First-principles data

formula, symmetry, functional, electron effective mass [electron masses]
NpCl3F, #12, r²SCAN+rVV10, 5.90
ZnMgRbBr5, #15, r²SCAN+rVV10, 0.35
TaScMg2O6, #146, r²SCAN, 3.00
Ba2YB2O6Cl, #11, r²SCAN, 1.10
Sn4Se3S, #31, r²SCAN+rVV10, 0.19
U2AgLi3Te6, #12, r²SCAN+rVV10, 3.00
Fe4CoBi5O15, #1, r²SCAN+U, 25.00
Cu2RaS2, #139, r²SCAN, 0.38